Simulation summary

We ran r2SCAN on Li incorporated on the Ga sublattice adjacent to P incorporated on the N sublattice in wurtzite GaN (charge -2, C3v symmetry, local vibrational mode: the 4th highest of 7, mostly of atoms other than the defect's Li, in a phonon gap) and found that its fractional contribution to the mode's kinetic energy from the largest contributor of 3 nitrogen atoms 1.99 Å from the defect's lithium is 0.26, its fraction of the mode's kinetic energy on an N atom 1.99 Å from the defect's Li (2nd largest fraction among 3 such atoms) is 0.22, its proportion of the vibrational mode's kinetic energy carried by an N neighbour 1.99 Å away from the Li of the defect (3rd greatest share of 3 such neighbours) is 0.21 and its kinetic energy fraction of the mode localized on a P neighbor at 2.22 Å from the defect Li is 0.07.